First-principles data

| compound | symmetry | case | method | remark | enthalpy of formation [eV/atom] | experimental value |
|---|---|---|---|---|---|---|
| hexagonal BaInBi | #194 | - | MACE-MPA-0 (machine-learned potential) | - | -0.54 | - |
| monoclinic Ge$_{11}$Si | #8 | - | PET-OMat-S (machine-learned potential) | - | 0.01 | - |
| hexagonal WMoS$_{2}$Te$_{2}$ | #187 | - | PBE+D3(BJ) | - | -0.46 | - |
| WTi3Si2Ge2 | Pm | - | revTPSS | doubtful: it includes the strain energy of another functional's geometry | -0.47 | - |
| rhombohedral nickel(II) telluride | #166 | - | DFT (LDA) | doubtful: it includes the strain energy of another functional's geometry | -0.11 | NiTe (NiAs type, P63/mmc): formation enthalpy = -37.6 kJ/mol (298 K) |
| AgCuO | Cmme | - | DFT (LDA) | doubtful: it includes the strain energy of another functional's geometry | -0.29 | - |
| orthorhombic W$_{2}$PtNi | #47 | - | RPBE | doubtful: it includes the strain energy of another functional's geometry | -0.05 | - |
| tetragonal Y$_{5}$Rh$_{11}$Co$_{4}$C$_{4}$ | #123 | - | DFT-PBE | - | -0.40 | - |
| hexagonal ZnIn$_{2}$HfO$_{6}$ | #187 | - | vdW-DF2 | doubtful: it includes the strain energy of another functional's geometry | -2.12 | - |
| orthorhombic ZrHf$_{2}$TiS$_{8}$ | #21 | - | MACE-MPA-0 (machine-learned potential) | - | -1.36 | - |
| HgBr | I4/mmm | - | SevenNet-0+D3(BJ) (machine-learned potential) | - | -0.58 | formation enthalpy = -206.9 kJ/mol for Hg2Br2 (tetragonal) |
| Hg3Sb2 | Pn-3m | - | PET-OMat-S (machine-learned potential) | - | 0.20 | - |
| TaAl5C4Si2 | P-3m1 | - | PET-OMat-S (machine-learned potential) | - | 0.04 | - |
| trigonal In$_{2}$PAs | #156 | - | DFT-r2SCAN | - | -0.37 | - |
| MgSnO3 | R-3 | R-3 order with 38% unlike pairs | DFT-PBEsol | - | -2.15 | - |
| Sn2SSe | Pmn21 | - | rev-vdW-DF2 | - | -0.53 | - |